When a Lu_Sr center in monoclinic ordered Sr0.5Ca0.5N2 (C2, no. 5) (1/4 substitution) is calculated with r2SCAN-L, the density of states within about 0.4 eV of the Fermi level is 0.444 states/eV per atom.
We ran HSE06 on TiNb2Mo2Co (I4/mmm) and found that its formation energy is 0.0 eV per atom.